First-principles data

HSE run on tetragonal Ir₄Rh₄Zn₄Al₃Ga in P-42m finished: calculated Eg = 0.0 eV
PET-MAD-S 1.6 (machine-learned potential) run on cubic thallium(I) astatide in Fm-3m finished: C11 = 32.80 GPa, C12 = 7.13 GPa, C44 = -0.58 GPa
vdW-DF-cx run on WMo3VC5 in Amm2 (remark: doubtful: it includes the strain energy of another functional's geometry) finished: E_form = -0.3 eV/atom
GGA-PBEsol run on rhombohedral Hf₄Nb₃C₆ in R-3m, on the lattice of Al4Nb3C6 finished: density of states within about 0.4 eV of the Fermi energy = 0.432 states/eV per atom
GGA-PBEsol run on rhombohedral In₄SbAs₃Si₄S₄ in R3m finished: calculated Eg = 0.0 eV
GGA-PBEsol run on trigonal Ca₂ZnS₃ in P-3m1 finished: lowest zone-centre optic mode frequency (negative when imaginary) = 64.00 cm⁻¹, mean electronic dielectric constant ε∞ = 6.273, long-wavelength refractive index n∞ averaged over polarisation directions = 2.505, double refraction (ne − no) = -0.044
WC run on orthorhombic MgBe₃S₃Se in Pmm2 finished: calculated Eg = 2.9 eV
r2SCAN+D3(BJ) run on Nb2Ta2S7Te in Pm, on the lattice of Nb2Re2S7Te finished: density of states within about 0.4 eV of the Fermi energy = 0.591 states/eV per atom, Voigt–Reuss–Hill shear modulus = 27.51 GPa, Hill Young's modulus EH = 72.16 GPa, Poisson's ratio (Voigt–Reuss–Hill average) = 0.311
r2SCAN+D3(BJ) run on trigonal WMo₃S₄Se₂Te₂ in P3m1 finished: calculated Eg = 0.0 eV
r²SCAN run on pyrite-type titanium(IV) oxide finished: absorption edge at α = 10 μm⁻¹ = 2.599 eV, reflectance at 589 nm = 29.60 %, refractive index n (λ = 589 nm) = 3.386, extinction coefficient at 589 nm = 0.003, refractive index n (λ = 193 nm) = 2.327, extinction coefficient at 193 nm = 1.817; vs experiment: TiO2 (phase not stated): refractive index 2.58
r²SCAN run on tetragonal Ta₃Au₅ in P4/mmm finished: E_form = 0.0 eV/atom
SCAN+rVV10 run on 1T-vanadium(IV) sulfide, at 1.5 GPa finished: average volume per atom = 16 Å^3/atom
WC run on AgSi2As3 in Cc (remark: doubtful: it includes the strain energy of another functional's geometry) finished: E_form = 0.1 eV/atom
r2SCAN+D3(BJ) run on C5H5Cl3Hf in P21/m, at 1.5 GPa finished: average volume per atom = 13 Å^3/atom
PET-MAD-S 1.6 (machine-learned potential) run on orthorhombic TlInCdGeTe₄ in I222 (remark: without LO-TO splitting) finished: top zone-centre optical mode = 218 cm⁻¹
GGA-PBEsol run on monoclinic C₂H₈CdI₂N₄Te₂ in P2₁/c (remark: doubtful: it includes the strain energy of another functional's geometry) finished: E_form = -0.3 eV/atom
r²SCAN run on tetragonal Cu₂CdHfSe₄ in I-42m, -1% uniaxial strain along [001] finished: E_strained − E_unstrained = 0.270 meV atom⁻¹, uniaxial stress (tension positive) = -0.328 GPa
r2SCAN+rVV10 run on NbSn4S8Se2 in P3m1, +1.5% shear strain between [11-20] and [0001] finished: mean nearest-neighbor separation = 2.569 Å, distance from selenium to the closest atom in its first coordination shell = 2.641 Å, longest Se–neighbour distance in the first coordination sphere = 2.663 Å
AM05+U run on tetragonal Mg₂ZrTiO₆ in P4/mmm (remark: doubtful) finished: hole effective mass (harmonic mean over directions) = 1.663 m0
LDA run on orthorhombic Ta₃Pd in Cmmm finished: density of states within about 0.2 eV of the Fermi energy = 0.949 states/eV per atom, ⟨vF⟩ = 4.060 10⁵ m/s
HSE run on hexagonal LaCuPb in P6₃mc, on the lattice of DyCuPb finished: calculated Eg = 0.0 eV
MACE-MPA-0 (machine-learned potential) run on MoNi2Ga in P4/mmm finished: C44 = 119.8 GPa, Poisson's ratio (Voigt–Reuss–Hill average) = 0.345, longitudinal sound velocity vl (polycrystalline) = 5.765 km s⁻¹, vt (polycrystal) = 2.806 km s⁻¹, Debye temperature from elastic constants = 402.0 K
r²SCAN run on orthorhombic HfZr₂Ni₄Ge₄ in Immm, +0.5% uniaxial strain along [100] finished: a-axis length = 3.933 Å, cell length b = 6.465 Å, c-axis lattice parameter = 12.91 Å, calculated density = 8.969 g/cm^3, mean nearest-neighbor separation = 2.493 Å, distance from hafnium to the closest atom in its first coordination shell = 2.747 Å
GGA-PBEsol run on tetragonal UPt₂In in I4/mmm, +1% biaxial strain in the (001) plane finished: magnetic moment = 0.0 Bohr magnetons per atom
r²SCAN run on rhombohedral K₅CuP₂ in R-3m finished: me* = 0.27 m0
GGA-PBEsol run on tetragonal Gd₃O₂F₄ in I4/mmm finished: magnetic moment = 2.3 Bohr magnetons per atom
SCAN run on trigonal WSnS₂Se₂ in P3m1 (remark: doubtful: it includes the strain energy of another functional's geometry) finished: E_form = -0.3 eV/atom
rVV10 run on C18H10S4 in P-1 (remark: doubtful: the cell isn't fully relaxed; without LO-TO splitting) finished: top zone-centre optical mode = 3127 cm⁻¹
HSE run on GeO2 in C2/m, +1% uniaxial strain along [001], other dimensions held finished: mean nearest-neighbor separation = 1.729 Å, distance from oxygen to the closest atom in its first coordination shell = 1.719 Å, longest O–neighbour distance in the first coordination sphere = 1.747 Å
PET-OMat-S (machine-learned potential) run on rhombohedral Pb₄GeS₂Se₃ in R-3m finished: average volume per atom = 27 Å^3/atom
r2SCAN+SOC run on hexagonal LaAgO₂ in P6₃/mmc finished: calculated Eg = 3.3 eV
BEEF-vdW run on rhombohedral In₂CoNiSn₂ in R3m finished: average volume per atom = 21 Å^3/atom